Calculated properties

## ZrWTe8 (P422)
PBEsol results
N(E) within ~0.2 eV of EF: 0.278 states/eV per atom

## YAlO3 (R-3c), starting from the R3c structure
PBEsol results
density: 5.394 g/cm^3
average nearest-neighbor distance ⟨dNN⟩: 1.959 Å
lattice constant a: 5.265 Å
c: 12.61 Å
minimum distance from Al to any other atom: 1.893 Å
experiment: YAlO3 (GdFeO3 type, Pnma): density = 5.36 g/cm³

## PTaBr8 (P2/m)
r2SCAN+D3(BJ)-ATM results
ΔEf: -0.83 eV per atom

## CrCl3, two-dimensional crystal, biaxially strained in plane by +2%
HSE06 results
calculated Eg: 4.02 eV